Computed values

We ran r²SCAN with broken-symmetry determinants on the NV⁻ center in diamond with 1.4% ¹³C under (−1.8, −1.8, −1.8)% strain and found that its singlet–triplet splitting E(singlet) − E(triplet) is 0.30 eV. We ran r²SCAN energies of spin-polarised determinants on NV⁻ in 3C-SiC with back Ge at (−2, +2, −2)% strain and found that its singlet–triplet splitting E(singlet) − E(triplet) is 0.14 eV.